First-principles data

amorphous Sb–Se (34 at.% Sb and 66 at.% Se) by r2SCAN with HSE06's shift => calculated Tauc gap 1.466 eV, refractive index at 1550 nm 3.114
Cs3Fe2Cl9 (space group P-3m1, #164) by r2SCAN + spin-orbit coupling => orbital moments (spins along c, Fe) 0.033 μB, orbital moments (spins along a, Fe) 0.031 μB
Cs8Au3I4 (space group C2/m, #12) by r2SCAN+rVV10 => calculated least direct gap 0.47 eV, calculated band gap with spin-orbit coupling 0.30 eV
Cu3PSe3S (space group Cm, #8), Se_i center, under the most favorable growth conditions for the defect by r2SCAN with HSE06 band edges => formation energy with Fermi level at valence band top (charge +2) 2.79 eV, formation energy with Fermi level at valence band top (charge -1) 3.67 eV, formation energy with Fermi level at valence band top (charge -2) 5.38 eV
Ba3W2O9 (space group R-3c, #167), Y_Ba center, under the most favorable growth conditions for the defect by r2SCAN with HSE06 band edges (remark: further charges may be stable) => formation energy with Fermi level at valence band top (charge +1) -0.84 eV, formation energy with Fermi level at valence band top (charge 0) 3.28 eV, formation energy with Fermi level at valence band top (charge -1) 7.24 eV
Ti2Ni2GaSb (space group I-42d, #122) by DFT-r2SCAN => hole polaron mass 1.5 m_e
Na5Ho4Si4O16F (space group I-4, #82), 300 K by DFT-r2SCAN => four phonon percent of heat carrying phonons scattering 14
Nb2Co2GaBi (space group I-42d) by HSE06 + spin-orbit coupling => undoped conductivity over relaxation time (a, 600 K) 4.1e-05 ×10¹⁸ per Ω m s, undoped conductivity over relaxation time (a, 900 K) 0.0052 ×10¹⁸ per Ω m s, undoped conductivity over relaxation time (c, 600 K) 2.9e-05 ×10¹⁸ per Ω m s, undoped conductivity over relaxation time (c, 900 K) 0.0037 ×10¹⁸ per Ω m s